{"formula": "Sr3PtSn3", "sg": "P-1", "case": "Al substituting for Sn (next to 1 Pt and 1 Sn), 1 in 12", "xc": "optB88-vdW", "remark": "doubtful: it includes the strain energy of another functional's geometry", "substitutional energy [eV]": 0.63}